Computed values

crystal & space group & system & functional & result \\
\hline
HgZn4Te5 & I-4 & - & GGA-PBEsol & length of lattice vector a 9.721 Å; c-axis length 6.161 Å \\
monoclinic FeCo₅ & Cm & Ru on the Co site (RuCo) (site 6 of 10), 10% Ru & GGA-PBEsol & length of lattice vector a 12.88 Å; b 2.491 Å; c-axis length 9.103 Å; mean dopant-site bond length (CN = 12) 2.496 Å \\